r2SCAN gives orthorhombic Nb2BaO6 in C2221, no. 20 a frequency of the most intense Raman mode of 647 cm^-1, an area percentage of the strongest Raman peak of 23, a scattering efficiency per unit path length and solid angle of the strongest Raman peak of 1100 ×10⁻⁹ per cm per sr, a Raman efficiency summed over all modes of 4900 ×10⁻⁹ per cm per sr and an average electronic contribution to the dielectric constant of 4.88.